## monoclinic HfO2 in P21/c, Mg on Hf's site next to interstitial H, net spin 1 μB at charge 0 and 0 μB at charge -1
HISS results
remark: one charge is never the lowest (negative U); from an extrapolated curve; such barriers missed their lab check, and real ones can be far lower
nonradiative electron capture barrier in the Marcus approximation, charge state 0 before capture: 2.17 eV

## SiO2(101) (α-cristobalite, 4.9 single silanols/nm²), band of the antisymmetric C-H stretch of CH3 bonded to N (the higher in wavenumber of 2 such; 4 modes per cell) at the reacting site after the step O-SiMe3* + SiH(NMe2)3 → O-SiH(NMe2)2* + SiMe3(NMe2) (earlier: SiMe3(NMe2) binds at O-H and loses NMe2 as HNMe2), 1.6 nm² per periodic cell
r²SCAN+rVV10 results
remark: the product may have lower forms
mean bond distance of the stretching bonds: 1.092 Å
longitudinal interatomic force constant (Cartesian IFC) of the bond: 30.0 eV/Å²